Simulation summary

Crystal, Space group, System, Theory, Remark, "Formation energy at +2% (001) biaxial strain relative to the unstrained crystal, charge state -1, Fermi level at the valence band maximum [meV]"
4H-SiC, P63mc, "P on Si's site next to a vacancy of C, in its lowest form at each charge", HSE06, it may have changed its form; not checked against measurements, -338
low quartz (SiO2), -, "Cd_Si, ground-state configuration in each charge state", HSE06, the supercell may bias an open shell's anisotropy; it may have changed its form; not checked against measurements, -306